Calculations on ErCuP<sub>2</sub> (Pnma, No. 62) with DFT (r2SCAN) yield an elastic constant C<sub>11</sub> of 179 GPa, an elastic constant C<sub>12</sub> of 68.6 GPa, an elastic constant C<sub>13</sub> of 65.0 GPa, an elastic constant C<sub>22</sub> of 218 GPa, an elastic constant C<sub>23</sub> of 60.2 GPa and an elastic constant C<sub>33</sub> of 198 GPa. With DFT (r2SCAN), we obtain for CrH<sub>2</sub> (I4/mmm, No. 139) an elastic constant C<sub>11</sub> of 183 GPa, an elastic constant C<sub>12</sub> of 74.6 GPa, an elastic constant C<sub>13</sub> of 44.2 GPa, an elastic constant C<sub>33</sub> of 207 GPa, an elastic constant C<sub>44</sub> of 55.9 GPa and an elastic constant C<sub>66</sub> of 68.2 GPa. Calculations on BaLaZn<sub>2</sub>Ge<sub>2</sub> (P-3m1, No. 164) with DFT (r2SCAN) yield an elastic constant C<sub>11</sub> of 133 GPa, an elastic constant C<sub>12</sub> of 29.6 GPa, an elastic constant C<sub>13</sub> of 28.7 GPa, an elastic constant C<sub>33</sub> of 97.7 GPa, an elastic constant C<sub>44</sub> of 36.8 GPa and an elastic constant C<sub>14</sub> of 2.0 GPa. Calculations on AgZrF6 (P-1) with DFT (r2SCAN) yield an elastic constant C<sub>44</sub> of 19.4 GPa, an elastic constant C<sub>55</sub> of 27.0 GPa, an elastic constant C<sub>66</sub> of 12.6 GPa, an elastic constant C<sub>14</sub> of 11.9 GPa, an elastic constant C<sub>15</sub> of -2.9 GPa and an elastic constant C<sub>16</sub> of 4.2 GPa. Calculations on Ag<sub>5</sub>Co<sub>2</sub>F<sub>12</sub> (C2/m, No. 12) with r²SCAN+U yield an elastic constant C<sub>46</sub> of 4.2 GPa. Calculations on Chevrel-phase SmMo<sub>6</sub>S<sub>8</sub> with DFT (r2SCAN) yield an elastic constant C<sub>11</sub> of 133 GPa, an elastic constant C<sub>12</sub> of 53.0 GPa, an elastic constant C<sub>13</sub> of 66.7 GPa, an elastic constant C<sub>33</sub> of 249 GPa, an elastic constant C<sub>44</sub> of 55.8 GPa and an elastic constant C<sub>14</sub> of 14.4 GPa. Calculations on Y<sub>2</sub>Ru<sub>2</sub>Sn (C2/c, No. 15) with DFT (r2SCAN) yield an elastic constant C<sub>11</sub> of 167 GPa, an elastic constant C<sub>12</sub> of 76.2 GPa, an elastic constant C<sub>13</sub> of 90.3 GPa, an elastic constant C<sub>22</sub> of 145 GPa, an elastic constant C<sub>23</sub> of 80.8 GPa and an elastic constant C<sub>33</sub> of 170 GPa. With r²SCAN+U, we obtain for NiGa<sub>2</sub>SnO<sub>6</sub> (R3, No. 146) an elastic constant C<sub>11</sub> of 355 GPa, an elastic constant C<sub>12</sub> of 168 GPa, an elastic constant C<sub>13</sub> of 124 GPa, an elastic constant C<sub>33</sub> of 309 GPa, an elastic constant C<sub>44</sub> of 78.1 GPa and an elastic constant C<sub>14</sub> of 15.2 GPa. Calculations on CaZrRuO<sub>6</sub> (P-31c, No. 163) with DFT (r2SCAN) yield an elastic constant C<sub>11</sub> of 236 GPa, an elastic constant C<sub>12</sub> of 123 GPa, an elastic constant C<sub>13</sub> of 67.7 GPa, an elastic constant C<sub>33</sub> of 99.1 GPa, an elastic constant C<sub>44</sub> of 49.1 GPa and an elastic constant C<sub>15</sub> of 13.4 GPa. With r²SCAN+rVV10, we obtain for Sm(NO<sub>3</sub>)<sub>3</sub>·6H<sub>2</sub>O (P-1, No. 2) an elastic constant C<sub>11</sub> of 29.9 GPa, an elastic constant C<sub>12</sub> of 19.5 GPa, an elastic constant C<sub>13</sub> of 15.2 GPa, an elastic constant C<sub>22</sub> of 33.2 GPa, an elastic constant C<sub>23</sub> of 22.2 GPa and an elastic constant C<sub>33</sub> of 39.0 GPa. With DFT (r2SCAN), we obtain for NbPd6Zn (P4/mmm) an elastic constant C<sub>11</sub> of 254 GPa, an elastic constant C<sub>12</sub> of 162 GPa, an elastic constant C<sub>13</sub> of 154 GPa, an elastic constant C<sub>33</sub> of 241 GPa, an elastic constant C<sub>44</sub> of 103 GPa and an elastic constant C<sub>66</sub> of 98.7 GPa. Calculations on CsTi<sub>5</sub>Te<sub>8</sub> (C2/m, No. 12) with r²SCAN+rVV10 yield an elastic constant C<sub>11</sub> of 74.0 GPa, an elastic constant C<sub>12</sub> of 29.6 GPa, an elastic constant C<sub>13</sub> of 28.3 GPa, an elastic constant C<sub>22</sub> of 78.7 GPa, an elastic constant C<sub>23</sub> of 19.5 GPa and an elastic constant C<sub>33</sub> of 73.3 GPa.